r2SCAN+SOC predicts that Ti4AuC2Sb (P-6m2) (remark: doubtful: it includes the strain energy of another functional's geometry) has an enthalpy of formation of -0.78 eV per atom. vdW-DF-C09 predicts that ScRhAs (Pnma) (remark: doubtful: it includes the strain energy of another functional's geometry) has an enthalpy of formation of -1.12 eV per atom. PBEsol gives Hf3TaMn2Au18 (I4mm) an enthalpy of formation of -0.07 eV per atom. r2SCAN+SOC predicts that Ti2VMoC4 (R3m) (remark: doubtful: it includes the strain energy of another functional's geometry) has an enthalpy of formation of -0.67 eV per atom. PBEsol predicts that alpha′-Ga2S3 (Cc) has an enthalpy of formation of -0.69 eV per atom. In experiments on Ga2S3 (Cc), the formation enthalpy is -516.3 kJ/mol (298 K). vdW-DF2 gives MgGaAlSe2Te2 (P1) (remark: doubtful: it includes the strain energy of another functional's geometry) an enthalpy of formation of -0.77 eV per atom. MACE-MPA-0 (machine-learned potential) gives Ir2Ni (Immm) an enthalpy of formation of -0.01 eV per atom. r²SCAN predicts that Ti3W4 (Fmm2) has an enthalpy of formation of 0.01 eV per atom. r²SCAN gives Ta4Nb3WIr2 (Amm2) an enthalpy of formation of -0.31 eV per atom. r2SCAN+D3(BJ) predicts that MgZn2S2Se (Imm2) has an enthalpy of formation of -1.16 eV per atom. r²SCAN gives BaS3 (Aea2) (remark: doubtful: two programs disagree under PBEsol) an enthalpy of formation of -1.27 eV per atom. r²SCAN predicts that MoO3 (P4/nmm) has an enthalpy of formation of -2.09 eV per atom. Experiment gives MoO3 (Pnma) a formation enthalpy of -180 kcal/mol.